Calculated properties

We ran DD-r2SCAN on the point defect Co(La) in hexagonal lanthanum(III) oxide (spin-polarized, total moment 4 μB at charge state 0 and 3 μB at charge state -1) (remark: the host also self-traps holes; such barriers missed their lab check, and real ones can be far lower) and found that its Marcus barrier for hole capture in charge state -1 is 0.28 eV. We ran DD-r2SCAN on a Te(Si)-Te(Si) pair in elemental silicon-I (spin-polarized, total moment 1 μB at charge state +1 and 0 μB at charge state 0) (remark: depends on the cell's size; such barriers missed their lab check, and real ones can be far lower) and found that its Marcus activation energy for electron capture by the defect in charge state +1 is 0.23 eV.